Simulation summary

r2SCAN run on low-density a-InGaZnO4 model with ρ = 5.53 g·cm⁻³, Ga atom (bonded to 4 O at 1.84 to 1.85 Å), defect-free quenched configuration #3 (remark: such values missed their lab check; a learned potential made the glass) finished: C_Q (e²qQ/h) of ⁷¹Ga = 12.2 MHz, electric field gradient asymmetry parameter = 0.03